Relaxed structures from a DFT study of a neutral Ga atom on Si's site in H-covered 4H-SiC(11-20)

They can include metastable forms, forms that only their symmetry keeps from distorting, and reference structures, such as a clean host or a free molecule. Many lattices were held, and may come from another functional. Learned potentials proposed many of the starting structures, and made any amorphous part.

A slab (64 C, 1 Ga, 32 H and 63 Si atoms, net moment 1 μB), relaxed in r2SCAN+rVV10 with the first 32 atoms held:
160
Lattice="10.6518 0 0 0 10.0684 0 0 0 25" pbc="T T F"
H 2.848 2.021 6
H 8.174 2.021 6
H 1.073 4.538 6
H 6.399 4.538 6
H 4.253 7.055 6
H 9.579 7.055 6
H 0.702 9.572 6
H 6.028 9.572 6
H 0.509 2.25 6.335
H 5.835 2.25 6.335
H 4.06 4.767 6.335
H 9.386 4.767 6.335
H 1.266 7.284 6.335
H 6.592 7.284 6.335
H 3.041 9.801 6.335
H 8.367 9.801 6.335
Si 0 0 7.217
Si 5.326 0 7.217
C 0 1.89 7.217
C 5.326 1.89 7.217
Si 3.551 2.517 7.217
Si 8.877 2.517 7.217
C 3.551 4.407 7.217
C 8.877 4.407 7.217
Si 1.775 5.034 7.217
Si 7.101 5.034 7.217
C 1.775 6.924 7.217
C 7.101 6.924 7.217
Si 3.551 7.551 7.217
Si 8.877 7.551 7.217
C 3.551 9.441 7.217
C 8.877 9.441 7.217
Si 2.654 0.004 8.739
Si 7.98 0.004 8.739
C 2.662 1.894 8.742
C 7.988 1.895 8.742
Si 0.892 2.521 8.738
Si 6.218 2.521 8.739
C 0.891 4.402 8.742
C 6.218 4.402 8.744
Si 4.448 5.038 8.738
Si 9.773 5.038 8.738
C 4.44 6.929 8.742
C 9.765 6.929 8.742
Si 0.883 7.555 8.738
Si 6.209 7.555 8.739
C 0.884 9.436 8.743
C 6.21 9.436 8.744
Si 5.322 0.002 10.278
Si 10.648 0.001 10.276
C 0.001 1.893 10.273
C 5.327 1.894 10.275
Si 3.553 2.519 10.276
Si 8.879 2.519 10.276
C 3.554 4.405 10.272
C 8.879 4.405 10.273
Si 1.779 5.035 10.276
Si 7.105 5.035 10.279
C 1.775 6.928 10.273
C 7.101 6.928 10.275
Si 3.549 7.553 10.277
Si 8.874 7.553 10.277
C 3.548 9.439 10.274
C 8.873 9.439 10.274
Si 2.662 0.001 11.811
Si 7.987 0.001 11.812
C 2.664 1.894 11.812
C 7.989 1.894 11.812
Si 0.888 2.517 11.811
Si 6.214 2.518 11.814
C 0.888 4.404 11.809
C 6.214 4.405 11.815
Si 4.439 5.034 11.812
Si 9.764 5.034 11.812
C 4.439 6.928 11.812
C 9.764 6.928 11.812
Si 0.888 7.55 11.811
Si 6.214 7.551 11.814
C 0.887 9.438 11.811
C 6.212 9.439 11.814
Si 10.65 0.001 13.347
C -0.001 1.893 13.347
Si 3.553 2.52 13.348
Si 8.876 2.519 13.348
C 3.554 4.406 13.347
C 8.872 4.405 13.347
Si 1.777 5.032 13.346
C 1.777 6.927 13.347
Si 3.551 7.549 13.349
Si 8.876 7.552 13.348
C 8.875 9.439 13.35
Si 5.327 0.002 13.351
C 5.328 1.895 13.353
Si 7.097 5.035 13.356
C 7.1 6.929 13.354
C 3.552 9.437 13.35
Si 2.658 0.001 14.88
Si 7.99 0.005 14.887
C 2.664 1.892 14.884
C 7.99 1.897 14.888
Si 0.888 2.52 14.882
Si 6.216 2.523 14.892
C 0.88 4.405 14.872
C 6.214 4.41 14.9
Si 4.433 5.03 14.902
Si 9.764 5.035 14.88
C 4.438 6.93 14.891
C 9.764 6.929 14.883
Si 0.885 7.551 14.881
Si 6.214 7.553 14.892
C 0.887 9.438 14.883
C 6.214 9.442 14.89
Si 0 0.005 16.418
Si 5.327 0.01 16.425
C 0.002 1.892 16.42
C 5.326 1.904 16.434
Si 3.552 2.537 16.421
Si 8.888 2.528 16.417
C 3.516 4.404 16.393
C 8.888 4.408 16.418
Si 1.777 5.027 16.409
Si 7.113 5.032 16.441
C 1.772 6.925 16.419
C 7.111 6.928 16.429
Si 3.529 7.551 16.403
Si 8.88 7.557 16.418
C 3.553 9.45 16.431
C 8.883 9.439 16.422
Si 8.008 0.017 17.949
C 2.643 1.897 17.927
C 7.989 1.885 17.93
Si 0.892 2.532 17.942
C 0.861 4.391 17.915
Si 9.775 5.05 17.946
C 9.786 6.923 17.927
Si 0.885 7.559 17.945
C 0.916 9.422 17.922
C 6.255 9.437 17.926
Si 2.656 0.028 17.956
Si 6.237 2.534 17.957
C 6.285 4.389 17.97
C 4.459 7.117 17.956
Si 6.253 7.564 17.959
Ga 4.4 4.954 18.11
H 3.147 2.271 18.829
H 8.496 2.259 18.829
H 1.391 4.738 18.814
H 9.279 7.293 18.828
H 0.398 9.769 18.829
H 5.741 9.782 18.835
H 6.843 4.69 18.865
H 3.944 7.396 18.879
H 5.547 2.044 19.188
H 0.202 2.057 19.178
H 9.095 4.587 19.188
H 1.579 7.088 19.18
H 6.922 7.1 19.204
H 3.343 9.647 19.199
H 8.689 9.612 19.189
H 3.636 4.778 19.461

A slab (64 C, 1 Ga, 32 H and 63 Si atoms, net moment 1 μB), relaxed in r2SCAN+rVV10 with the first 32 atoms held:
160
Lattice="10.6518 0 0 0 10.0684 0 0 0 25" pbc="T T F"
H 2.848 2.021 6
H 8.174 2.021 6
H 1.073 4.538 6
H 6.399 4.538 6
H 4.253 7.055 6
H 9.579 7.055 6
H 0.702 9.572 6
H 6.028 9.572 6
H 0.509 2.25 6.335
H 5.835 2.25 6.335
H 4.06 4.767 6.335
H 9.386 4.767 6.335
H 1.266 7.284 6.335
H 6.592 7.284 6.335
H 3.041 9.801 6.335
H 8.367 9.801 6.335
Si 0 0 7.217
Si 5.326 0 7.217
C 0 1.89 7.217
C 5.326 1.89 7.217
Si 3.551 2.517 7.217
Si 8.877 2.517 7.217
C 3.551 4.407 7.217
C 8.877 4.407 7.217
Si 1.775 5.034 7.217
Si 7.101 5.034 7.217
C 1.775 6.924 7.217
C 7.101 6.924 7.217
Si 3.551 7.551 7.217
Si 8.877 7.551 7.217
C 3.551 9.441 7.217
C 8.877 9.441 7.217
Si 2.654 0.004 8.738
Si 7.98 0.004 8.738
C 2.662 1.895 8.741
C 7.988 1.895 8.742
Si 0.892 2.521 8.738
Si 6.218 2.521 8.738
C 0.892 4.402 8.744
C 6.218 4.402 8.744
Si 4.448 5.038 8.739
Si 9.774 5.038 8.739
C 4.44 6.929 8.741
C 9.766 6.929 8.741
Si 0.883 7.555 8.739
Si 6.209 7.555 8.738
C 0.884 9.436 8.743
C 6.21 9.436 8.742
Si 5.322 0.001 10.276
Si 10.648 0.001 10.277
C 0 1.894 10.274
C 5.326 1.894 10.271
Si 3.553 2.519 10.276
Si 8.878 2.519 10.277
C 3.554 4.405 10.275
C 8.88 4.405 10.275
Si 1.78 5.036 10.277
Si 7.105 5.035 10.279
C 1.776 6.928 10.273
C 7.102 6.928 10.272
Si 3.549 7.553 10.277
Si 8.875 7.553 10.276
C 3.547 9.44 10.273
C 8.873 9.439 10.274
Si 2.663 0.001 11.812
Si 7.987 0 11.812
C 2.662 1.894 11.811
C 7.988 1.893 11.812
Si 0.888 2.518 11.81
Si 6.212 2.517 11.81
C 0.889 4.404 11.813
C 6.216 4.404 11.814
Si 4.441 5.035 11.814
Si 9.765 5.035 11.813
C 4.44 6.928 11.811
C 9.766 6.928 11.811
Si 0.889 7.551 11.812
Si 6.215 7.55 11.811
C 0.887 9.439 11.812
C 6.213 9.437 11.809
Si 5.329 0.002 13.347
C 5.328 1.895 13.344
C 10.649 1.893 13.349
Si 3.552 2.518 13.347
Si 1.779 5.035 13.349
C 1.778 6.928 13.348
C 7.104 6.924 13.346
Si 8.877 7.55 13.348
Si 3.554 7.552 13.35
C 3.551 9.439 13.348
C 8.877 9.438 13.349
Si 0 0 13.35
Si 8.872 2.517 13.351
C 3.553 4.404 13.352
C 8.878 4.402 13.352
Si 7.101 5.031 13.356
Si 2.665 0.003 14.887
C 2.658 1.896 14.884
C 7.989 1.892 14.893
Si 0.887 2.524 14.879
Si 6.203 2.514 14.902
C 0.892 4.405 14.887
C 6.218 4.402 14.897
Si 4.445 5.036 14.892
Si 9.766 5.037 14.888
C 4.441 6.928 14.885
C 9.768 6.927 14.882
Si 0.89 7.55 14.886
Si 6.218 7.551 14.883
C 0.888 9.438 14.885
C 6.215 9.433 14.875
Si 7.987 10.067 14.889
Si 5.321 0.008 16.406
Si 10.65 -0.001 16.425
C 0.007 1.888 16.428
C 5.305 1.86 16.388
Si 3.567 2.521 16.42
Si 8.876 2.538 16.414
C 3.564 4.405 16.432
C 8.88 4.408 16.428
Si 1.79 5.034 16.425
Si 7.101 5.041 16.442
C 1.779 6.922 16.422
C 7.11 6.932 16.415
Si 8.874 7.549 16.417
Si 3.546 7.559 16.417
C 3.548 9.433 16.421
C 8.885 9.429 16.419
Si 2.666 0.014 17.948
C 2.655 1.885 17.924
C 0.869 4.385 17.924
C 4.449 6.941 17.929
C 9.786 6.916 17.924
Si 0.885 7.556 17.945
Si 6.209 7.561 17.937
C 0.918 9.419 17.924
C 6.24 9.422 17.904
C 8.147 1.821 17.963
Si 0.907 2.524 17.954
C 6.215 4.478 17.965
Si 9.775 5.045 17.954
Si 4.453 5.067 17.96
Si 7.999 10.04 17.965
Ga 6.126 2.515 18.104
H 3.17 2.25 18.823
H 1.384 4.734 18.831
H 3.946 7.324 18.827
H 9.276 7.287 18.823
H 0.404 9.767 18.832
H 5.742 9.782 18.816
H 8.571 2.232 18.884
H 6.701 4.875 18.865
H 0.236 2.053 19.198
H 3.743 4.606 19.188
H 9.091 4.58 19.193
H 1.574 7.085 19.182
H 6.899 7.115 19.181
H 8.642 9.509 19.202
H 3.351 9.618 19.186
H 5.626 1.915 19.463

A slab (64 C, 1 Ga, 32 H and 63 Si atoms, net moment 1 μB), relaxed in r2SCAN+rVV10 with the first 32 atoms held:
160
Lattice="10.6518 0 0 0 10.0684 0 0 0 25" pbc="T T F"
H 2.848 2.021 6
H 8.174 2.021 6
H 1.073 4.538 6
H 6.399 4.538 6
H 4.253 7.055 6
H 9.579 7.055 6
H 0.702 9.572 6
H 6.028 9.572 6
H 0.509 2.25 6.335
H 5.835 2.25 6.335
H 4.06 4.767 6.335
H 9.386 4.767 6.335
H 1.266 7.284 6.335
H 6.592 7.284 6.335
H 3.041 9.801 6.335
H 8.367 9.801 6.335
Si 0 0 7.217
Si 5.326 0 7.217
C 0 1.89 7.217
C 5.326 1.89 7.217
Si 3.551 2.517 7.217
Si 8.877 2.517 7.217
C 3.551 4.407 7.217
C 8.877 4.407 7.217
Si 1.775 5.034 7.217
Si 7.101 5.034 7.217
C 1.775 6.924 7.217
C 7.101 6.924 7.217
Si 3.551 7.551 7.217
Si 8.877 7.551 7.217
C 3.551 9.441 7.217
C 8.877 9.441 7.217
Si 2.654 0.004 8.739
Si 7.98 0.004 8.739
C 2.662 1.895 8.742
C 7.987 1.894 8.742
Si 0.892 2.521 8.738
Si 6.218 2.521 8.739
C 0.891 4.401 8.739
C 6.217 4.402 8.743
Si 4.448 5.039 8.739
Si 9.774 5.038 8.738
C 4.44 6.929 8.742
C 9.765 6.929 8.742
Si 0.884 7.555 8.739
Si 6.209 7.556 8.739
C 0.884 9.436 8.743
C 6.209 9.436 8.744
Si 5.321 0.002 10.278
Si 10.648 0 10.277
C 0 1.892 10.272
C 5.325 1.894 10.274
Si 3.551 2.519 10.278
Si 8.878 2.519 10.278
C 3.554 4.405 10.273
C 8.878 4.405 10.273
Si 1.778 5.035 10.273
Si 7.104 5.036 10.277
C 1.775 6.927 10.274
C 7.101 6.929 10.275
Si 3.548 7.553 10.278
Si 8.875 7.553 10.279
C 3.547 9.44 10.275
C 8.873 9.439 10.275
Si 2.661 0 11.815
Si 7.987 0 11.815
C 2.662 1.894 11.814
C 7.987 1.894 11.812
Si 0.885 2.518 11.813
Si 6.211 2.518 11.814
C 0.89 4.404 11.798
C 6.212 4.405 11.811
Si 4.435 5.037 11.814
Si 9.766 5.035 11.813
C 4.437 6.929 11.814
C 9.764 6.928 11.814
Si 0.89 7.549 11.816
Si 6.213 7.553 11.813
C 0.886 9.434 11.811
C 6.211 9.439 11.814
C 10.645 1.88 13.341
C 8.873 4.404 13.347
Si 7.098 5.04 13.347
Si 10.649 10.067 13.347
Si 5.324 0.001 13.353
C 5.325 1.895 13.353
Si 3.546 2.52 13.356
Si 8.875 2.517 13.351
C 3.55 4.406 13.351
Si 1.762 5.03 13.353
C 1.774 6.926 13.355
C 7.1 6.929 13.352
Si 3.548 7.551 13.354
Si 8.88 7.55 13.355
C 3.548 9.438 13.353
C 8.873 9.436 13.352
C 0.854 4.365 14.819
Si 2.66 0.007 14.892
Si 7.989 0.003 14.893
C 2.663 1.897 14.889
C 7.991 1.897 14.89
Si 0.876 2.518 14.886
Si 6.212 2.522 14.892
C 6.226 4.407 14.885
Si 4.433 5.042 14.893
Si 9.766 5.036 14.896
C 4.434 6.933 14.893
C 9.766 6.928 14.893
Si 0.895 7.561 14.9
Si 6.211 7.554 14.892
C 0.882 9.45 14.884
C 6.213 9.441 14.889
Si 5.324 0.006 16.429
Si 10.646 0.011 16.428
C 5.336 1.89 16.431
C 10.649 1.898 16.432
Si 3.549 2.518 16.431
Si 8.884 2.531 16.429
C 3.661 4.364 16.435
C 8.881 4.41 16.436
Si 7.109 5.042 16.428
C 7.104 6.93 16.428
C 1.775 7.02 16.444
Si 3.537 7.575 16.43
Si 8.877 7.559 16.43
C 8.876 9.442 16.429
C 3.558 9.456 16.431
Ga 1.722 5.036 16.509
C 2.639 1.894 17.94
C 7.975 1.892 17.936
C 6.206 4.395 17.94
C 4.457 6.928 17.934
C 9.781 6.929 17.941
C 0.903 9.445 17.941
C 6.243 9.425 17.929
Si 2.654 0.023 17.958
Si 7.987 0.019 17.955
Si 0.865 2.497 17.998
Si 6.223 2.533 17.955
Si 4.453 5.057 17.966
Si 9.726 5.053 18.004
Si 0.881 7.586 17.96
Si 6.209 7.563 17.95
C 0.766 4.326 18.112
H 3.154 2.268 18.835
H 8.486 2.263 18.835
H 6.733 4.74 18.841
H 3.951 7.298 18.836
H 9.273 7.317 18.835
H 0.397 9.819 18.84
H 5.727 9.771 18.837
H 1.257 4.676 19.029
H 0.202 1.882 19.189
H 5.53 2.059 19.189
H 3.761 4.592 19.201
H 8.904 4.672 19.193
H 1.565 7.111 19.2
H 6.897 7.092 19.188
H 3.345 9.62 19.193
H 8.673 9.623 19.194

A slab (64 C, 1 Ga, 32 H and 63 Si atoms, net moment 1 μB), relaxed in r2SCAN+rVV10 with the first 32 atoms held:
160
Lattice="10.6518 0 0 0 10.0684 0 0 0 25" pbc="T T F"
H 2.848 2.021 6
H 8.174 2.021 6
H 1.073 4.538 6
H 6.399 4.538 6
H 4.253 7.055 6
H 9.579 7.055 6
H 0.702 9.572 6
H 6.028 9.572 6
H 0.509 2.25 6.335
H 5.835 2.25 6.335
H 4.06 4.767 6.335
H 9.386 4.767 6.335
H 1.266 7.284 6.335
H 6.592 7.284 6.335
H 3.041 9.801 6.335
H 8.367 9.801 6.335
Si 0 0 7.217
Si 5.326 0 7.217
C 0 1.89 7.217
C 5.326 1.89 7.217
Si 3.551 2.517 7.217
Si 8.877 2.517 7.217
C 3.551 4.407 7.217
C 8.877 4.407 7.217
Si 1.775 5.034 7.217
Si 7.101 5.034 7.217
C 1.775 6.924 7.217
C 7.101 6.924 7.217
Si 3.551 7.551 7.217
Si 8.877 7.551 7.217
C 3.551 9.441 7.217
C 8.877 9.441 7.217
Si 2.654 0.004 8.739
Si 7.98 0.004 8.739
C 2.661 1.894 8.737
C 7.987 1.895 8.742
Si 0.892 2.521 8.738
Si 6.218 2.521 8.739
C 0.892 4.402 8.744
C 6.218 4.401 8.744
Si 4.448 5.039 8.739
Si 9.774 5.038 8.739
C 4.44 6.929 8.741
C 9.766 6.929 8.742
Si 0.884 7.556 8.74
Si 6.209 7.555 8.739
C 0.884 9.436 8.744
C 6.21 9.436 8.744
Si 5.322 0.001 10.279
Si 10.649 0.002 10.279
C -0.001 1.894 10.273
C 5.325 1.893 10.273
Si 3.551 2.519 10.27
Si 8.878 2.519 10.276
C 3.555 4.405 10.274
C 8.88 4.405 10.275
Si 1.78 5.035 10.278
Si 7.105 5.035 10.278
C 1.776 6.928 10.274
C 7.102 6.927 10.274
Si 3.55 7.552 10.278
Si 8.876 7.553 10.278
C 3.548 9.438 10.273
C 8.874 9.439 10.275
Si 2.666 0.004 11.814
Si 7.989 0 11.816
C 2.665 1.896 11.798
C 7.986 1.893 11.812
Si 0.888 2.517 11.81
Si 6.209 2.516 11.814
C 0.89 4.404 11.814
C 6.215 4.402 11.815
Si 4.438 5.033 11.816
Si 9.767 5.035 11.814
C 4.441 6.925 11.81
C 9.767 6.928 11.812
Si 6.216 7.55 11.814
Si 0.892 7.552 11.816
C 0.888 9.439 11.813
C 6.213 9.437 11.814
C 10.644 1.893 13.348
Si 3.538 2.513 13.35
Si 8.873 2.521 13.345
C 7.105 6.925 13.349
C 3.554 9.432 13.346
Si 0.005 0.002 13.355
C 5.326 1.89 13.355
C 3.555 4.403 13.356
C 8.88 4.404 13.352
Si 1.78 5.034 13.353
Si 7.101 5.034 13.353
C 1.78 6.927 13.351
Si 8.881 7.549 13.353
Si 3.558 7.553 13.351
C 8.878 9.437 13.352
Si 5.328 10.066 13.357
C 2.631 1.857 14.821
Si 2.667 0.005 14.886
Si 7.995 0 14.897
C 8.004 1.892 14.892
Si 0.896 2.514 14.883
Si 6.209 2.522 14.893
C 0.899 4.403 14.891
C 6.218 4.405 14.892
Si 4.435 5.05 14.9
Si 9.773 5.033 14.891
C 4.446 6.942 14.882
C 9.768 6.925 14.887
Si 6.219 7.549 14.889
Si 0.892 7.552 14.891
C 0.888 9.431 14.887
C 6.222 9.431 14.887
C 0.02 1.886 16.432
Si 8.899 2.521 16.431
C 8.887 4.4 16.428
C 3.565 4.506 16.44
Si 7.113 5.033 16.429
Si 1.795 5.051 16.428
C 1.776 6.939 16.428
C 7.112 6.922 16.425
Si 3.557 7.561 16.432
Si 8.878 7.554 16.424
C 3.555 9.447 16.436
C 8.886 9.436 16.43
Si 0.01 10.067 16.428
Si 5.346 10.06 16.444
C 5.45 1.843 16.452
Ga 3.524 2.533 16.473
C 0.877 4.383 17.927
C 6.198 4.391 17.934
C 4.475 6.944 17.949
C 9.783 6.913 17.931
C 0.911 9.407 17.931
C 6.267 9.408 17.943
Si 8.005 0.015 17.963
C 8.014 1.889 17.954
Si 0.894 2.518 17.979
Si 6.256 2.528 17.974
Si 9.781 5.042 17.953
Si 4.45 5.073 17.961
Si 0.881 7.553 17.952
Si 6.229 7.553 17.959
Si 2.666 10.053 17.998
C 2.609 1.824 18.105
H 8.545 2.249 18.845
H 1.385 4.735 18.837
H 6.715 4.748 18.838
H 3.979 7.332 18.848
H 9.274 7.282 18.831
H 0.401 9.77 18.836
H 5.747 9.756 18.849
H 3.111 2.206 19
H 0.113 2.094 19.184
H 5.574 2.052 19.213
H 3.767 4.601 19.201
H 9.092 4.578 19.191
H 1.57 7.076 19.187
H 6.924 7.065 19.187
H 3.353 9.492 19.197
H 8.699 9.61 19.195

A slab (64 C, 1 Ga, 32 H and 63 Si atoms, net moment 1 μB), relaxed in r2SCAN+rVV10 with the first 32 atoms held:
160
Lattice="10.6518 0 0 0 10.0684 0 0 0 25" pbc="T T F"
H 2.848 2.021 6
H 8.174 2.021 6
H 1.073 4.538 6
H 6.399 4.538 6
H 4.253 7.055 6
H 9.579 7.055 6
H 0.702 9.572 6
H 6.028 9.572 6
H 0.509 2.25 6.335
H 5.835 2.25 6.335
H 4.06 4.767 6.335
H 9.386 4.767 6.335
H 1.266 7.284 6.335
H 6.592 7.284 6.335
H 3.041 9.801 6.335
H 8.367 9.801 6.335
Si 0 0 7.217
Si 5.326 0 7.217
C 0 1.89 7.217
C 5.326 1.89 7.217
Si 3.551 2.517 7.217
Si 8.877 2.517 7.217
C 3.551 4.407 7.217
C 8.877 4.407 7.217
Si 1.775 5.034 7.217
Si 7.101 5.034 7.217
C 1.775 6.924 7.217
C 7.101 6.924 7.217
Si 3.551 7.551 7.217
Si 8.877 7.551 7.217
C 3.551 9.441 7.217
C 8.877 9.441 7.217
Si 2.655 0.003 8.739
Si 7.98 0.004 8.74
C 2.662 1.893 8.741
C 7.988 1.895 8.743
Si 0.892 2.52 8.74
Si 6.218 2.521 8.74
C 0.89 4.401 8.743
C 6.217 4.402 8.743
Si 4.447 5.039 8.733
Si 9.773 5.038 8.738
C 4.44 6.929 8.741
C 9.765 6.929 8.743
Si 0.884 7.555 8.74
Si 6.209 7.556 8.74
C 0.884 9.436 8.744
C 6.21 9.437 8.745
Si 5.323 0.001 10.28
Si 10.649 0 10.28
C 0 1.893 10.275
C 5.327 1.894 10.277
Si 3.551 2.52 10.277
Si 8.878 2.519 10.279
C 3.556 4.406 10.258
C 8.877 4.406 10.273
Si 1.78 5.035 10.275
Si 7.101 5.037 10.278
C 1.776 6.927 10.275
C 7.101 6.929 10.276
Si 3.552 7.552 10.28
Si 8.875 7.554 10.279
C 3.548 9.437 10.274
C 8.873 9.44 10.276
Si 2.661 0.002 11.811
Si 7.99 0 11.817
C 2.66 1.884 11.806
C 7.992 1.894 11.817
Si 0.889 2.517 11.813
Si 6.213 2.52 11.819
C 0.883 4.404 11.809
C 6.216 4.405 11.815
Si 4.426 5.031 11.809
Si 9.764 5.038 11.809
C 4.438 6.928 11.816
C 9.765 6.928 11.814
Si 0.893 7.55 11.818
Si 6.213 7.55 11.818
C 0.886 9.436 11.815
C 6.213 9.438 11.817
Si 3.545 2.518 13.348
C 3.517 4.366 13.275
Si 1.779 5.033 13.35
C 3.547 9.456 13.348
Si 5.328 0.006 13.356
C 0.009 1.893 13.357
C 5.33 1.895 13.356
Si 8.881 2.517 13.356
C 8.896 4.403 13.353
Si 7.103 5.038 13.354
C 1.78 6.927 13.356
C 7.102 6.929 13.357
Si 3.561 7.569 13.361
Si 8.88 7.55 13.357
C 8.881 9.436 13.354
Si 0.007 10.067 13.357
Si 2.669 0.009 14.901
Si 8 0.001 14.896
C 2.672 1.902 14.903
C 8.011 1.884 14.895
Si 0.897 2.52 14.899
Si 6.222 2.51 14.898
C 0.904 4.406 14.902
C 6.338 4.358 14.899
Ga 4.412 5.049 14.92
Si 9.774 5.038 14.9
C 9.769 6.929 14.895
C 4.438 7.032 14.898
Si 0.898 7.55 14.898
Si 6.21 7.57 14.897
C 0.893 9.438 14.895
C 6.225 9.455 14.895
Si 0.001 0 16.432
Si 5.323 0.009 16.435
C 0.006 1.889 16.436
C 5.328 1.895 16.44
Si 8.889 2.524 16.431
C 8.898 4.404 16.445
Si 7.114 5.04 16.44
C 1.785 6.923 16.438
C 7.107 6.927 16.432
Si 3.558 7.574 16.434
Si 8.875 7.557 16.431
C 8.883 9.436 16.435
C 3.548 9.455 16.45
Si 3.549 2.523 16.462
Si 1.784 5.033 16.46
C 3.513 4.365 16.571
C 7.978 1.888 17.937
C 6.198 4.393 17.944
C 4.46 6.928 17.946
C 9.783 6.922 17.942
C 0.911 9.415 17.936
C 6.246 9.422 17.933
Si 2.656 0.008 17.977
Si 7.989 0.016 17.958
C 2.637 1.868 17.967
Si 0.89 2.519 17.968
Si 6.226 2.532 17.957
C 0.848 4.382 17.959
Si 4.443 5.053 18.017
Si 9.764 5.053 17.979
Si 0.887 7.555 17.957
Si 6.212 7.56 17.956
H 8.489 2.259 18.836
H 6.723 4.733 18.849
H 3.959 7.317 18.842
H 9.278 7.305 18.838
H 0.392 9.762 18.841
H 5.732 9.77 18.842
H 3.146 2.258 18.859
H 1.376 4.725 18.862
H 0.186 2.042 19.196
H 5.541 2.056 19.196
H 9.055 4.599 19.21
H 1.571 7.085 19.197
H 6.907 7.093 19.193
H 3.34 9.591 19.211
H 8.677 9.622 19.197
H 3.846 4.64 19.325

A slab (64 C, 1 Ga, 32 H and 63 Si atoms, net moment 1 μB), relaxed in r2SCAN+rVV10 with the first 32 atoms held:
160
Lattice="10.6518 0 0 0 10.0684 0 0 0 25" pbc="T T F"
H 2.848 2.021 6
H 8.174 2.021 6
H 1.073 4.538 6
H 6.399 4.538 6
H 4.253 7.055 6
H 9.579 7.055 6
H 0.702 9.572 6
H 6.028 9.572 6
H 0.509 2.25 6.335
H 5.835 2.25 6.335
H 4.06 4.767 6.335
H 9.386 4.767 6.335
H 1.266 7.284 6.335
H 6.592 7.284 6.335
H 3.041 9.801 6.335
H 8.367 9.801 6.335
Si 0 0 7.217
Si 5.326 0 7.217
C 0 1.89 7.217
C 5.326 1.89 7.217
Si 3.551 2.517 7.217
Si 8.877 2.517 7.217
C 3.551 4.407 7.217
C 8.877 4.407 7.217
Si 1.775 5.034 7.217
Si 7.101 5.034 7.217
C 1.775 6.924 7.217
C 7.101 6.924 7.217
Si 3.551 7.551 7.217
Si 8.877 7.551 7.217
C 3.551 9.441 7.217
C 8.877 9.441 7.217
Si 2.655 0.004 8.74
Si 7.979 0.004 8.74
C 2.66 1.895 8.741
C 7.987 1.894 8.741
Si 0.891 2.521 8.738
Si 6.217 2.522 8.733
C 0.891 4.402 8.745
C 6.218 4.402 8.743
Si 4.448 5.038 8.74
Si 9.773 5.038 8.74
C 4.44 6.929 8.743
C 9.766 6.929 8.742
Si 0.884 7.555 8.74
Si 6.21 7.555 8.74
C 0.884 9.436 8.745
C 6.21 9.435 8.743
Si 5.325 0.004 10.278
Si 10.648 0.001 10.28
C 5.327 1.895 10.257
C 10.648 1.893 10.273
Si 3.553 2.519 10.274
Si 8.874 2.518 10.278
C 3.554 4.405 10.276
C 8.88 4.404 10.277
Si 1.78 5.036 10.278
Si 7.103 5.034 10.28
C 1.777 6.928 10.275
C 7.103 6.925 10.273
Si 3.552 7.554 10.28
Si 8.875 7.552 10.279
C 3.548 9.441 10.276
C 8.874 9.438 10.276
Si 2.665 0.004 11.817
C 2.652 1.895 11.808
C 7.988 1.891 11.816
Si 0.884 2.521 11.806
Si 6.2 2.512 11.807
C 0.89 4.404 11.815
C 6.217 4.403 11.817
Si 4.442 5.035 11.816
Si 9.764 5.034 11.817
C 4.441 6.928 11.815
C 9.767 6.926 11.813
Si 0.89 7.55 11.816
Si 6.219 7.554 11.813
C 0.888 9.437 11.815
C 6.216 9.432 11.809
Si 7.99 10.067 11.819
Si 5.328 0.003 13.347
C 5.286 1.855 13.275
Si 3.553 2.514 13.343
C 7.109 6.943 13.346
Si 0.008 0 13.358
C 0.015 1.892 13.353
Si 8.874 2.52 13.353
C 3.558 4.404 13.356
C 8.878 4.405 13.357
Si 1.78 5.033 13.354
Si 7.097 5.051 13.359
C 1.776 6.925 13.354
Si 8.883 7.55 13.353
Si 3.553 7.553 13.355
C 3.548 9.433 13.353
C 8.885 9.43 13.351
Si 2.676 0 14.898
C 8.109 1.848 14.905
C 2.68 1.892 14.898
Si 0.898 2.518 14.898
Ga 6.192 2.535 14.905
C 0.897 4.403 14.894
C 6.224 4.512 14.897
Si 9.769 5.033 14.896
Si 4.45 5.053 14.893
C 4.433 6.944 14.893
C 9.769 6.927 14.894
Si 0.893 7.55 14.895
Si 6.221 7.555 14.899
C 0.895 9.438 14.895
C 6.216 9.448 14.898
Si 8.013 10.063 14.904
Si 0.009 0.002 16.436
C 0.025 1.89 16.448
Si 3.564 2.522 16.444
Si 8.897 2.522 16.439
C 3.563 4.404 16.433
C 8.885 4.404 16.436
Si 1.791 5.035 16.43
Si 7.111 5.052 16.429
C 1.784 6.922 16.433
C 7.118 6.94 16.445
Si 3.553 7.557 16.431
Si 8.883 7.555 16.437
C 3.555 9.432 16.439
C 8.894 9.428 16.444
Si 5.333 10.066 16.463
C 5.291 1.846 16.571
C 7.993 1.881 17.949
C 0.872 4.389 17.935
C 6.202 4.391 17.936
C 4.466 6.919 17.937
C 9.794 6.917 17.943
C 0.925 9.417 17.937
Si 2.669 0.014 17.965
Si 8.001 0.008 17.968
C 2.646 1.886 17.956
Si 0.902 2.53 17.971
Si 6.237 2.528 18.007
Si 4.456 5.047 17.959
Si 9.776 5.047 17.96
Si 0.893 7.555 17.957
Si 6.223 7.551 17.97
C 6.26 9.405 17.954
H 8.512 2.243 18.847
H 3.176 2.253 18.845
H 1.385 4.744 18.842
H 6.712 4.755 18.841
H 3.955 7.289 18.837
H 9.284 7.29 18.841
H 0.408 9.766 18.843
H 5.748 9.771 18.858
H 0.204 2.064 19.207
H 3.764 4.583 19.196
H 9.092 4.58 19.2
H 1.587 7.084 19.193
H 6.902 7.059 19.205
H 3.36 9.616 19.201
H 8.696 9.614 19.204
H 5.635 2.11 19.314
